At the r2SCAN meta-GGA level, Ga2AlP2As (Cm) (+0.8% uniaxial strain along [100]) shows a calculated band gap of 1.67 eV.
According to HSE06 hybrid DFT, LaMnCo2 (R-3m) (remark: doubtful: it relaxed to a cell whose proportions differ from the given one's by over 8%; without LO-TO splitting) has a highest zone-center phonon frequency of 210 cm⁻¹.
According to PET-OMat-S (machine-learned potential), Ti2Pt2SnSi (R3m) has a bulk modulus of 147 GPa.
At the DFT (PBEsol) level, Ba3Pd3Zn3CdSi2 (Cm) shows a volume of 23.8 Å³ per atom.
According to DFT-LDA, TaCo5 (Cmmm) has a net magnetic moment of 0.73 μB per atom.
At the r2SCAN meta-GGA level, HfPt2 (I4/mmm) shows a formation energy of -1.11 eV per atom.
At the vdW-DF-C09 level, LaYP2 (P4/mmm) (remark: doubtful: it includes the strain energy of another functional's geometry) shows an energy of mixing from LaP and YP in the Fm-3m structure of 52.22 meV/atom.
According to r2SCAN meta-GGA, HfCu2 (P6/mmm) (+1.5% biaxial strain in the (0001) plane) has a volume of 15.0 Å³ per atom.
According to HSE06 hybrid DFT, Sc3InS (Pm-3m) has a density of states within about 0.2 eV of the Fermi level of 0.411 states/eV per atom.
At the MACE-MPA-0 (machine-learned potential) level, BaPtN (P42/mmc) shows a shear modulus (Hill average) of 29.91 GPa, a Young's modulus (Hill average) of 79.20 GPa, an elastic constant C11 of 165.8 GPa, an elastic constant C12 of 67.10 GPa, an elastic constant C13 of 40.47 GPa and an elastic constant C33 of 89.54 GPa.
At the optPBE-vdW level, Se2S (C2) (remark: doubtful: it relaxed to a cell whose proportions differ from the given one's by over 8%) shows a volume of 27.4 Å³ per atom.
According to G0W0+BSE, CaC2-type barium peroxide (-4.5% biaxial strain in the (110) plane) has a binding energy of the lowest direct exciton of 0.579 eV and a refractive index at 589 nm with excitons of 1.888. In the lab, unstrained BaO2 (I4/mmm) shows a refractive index of 1.775 (at 589 nm, middle principal value).
At the SevenNet-0 (machine-learned potential) level, KRbSiF2Cl4 (Cm) shows a volume of 26.4 Å³ per atom.
According to DFT (PBEsol), Pd2CuIn (I4/mmm) has a volume of 14.9 Å³ per atom.
According to HISS+SOC, BeSiBiSb (Cc) has a hole mass (harmonic mean over directions) of 0.164 m_e and an energy of mixing from BeSiSb2 and BeSiBi2 in the I-42d structure of 1.468 meV/atom.
According to HSE06 hybrid DFT, ScNbSe4 (C2/m) has a calculated band gap of 0.72 eV.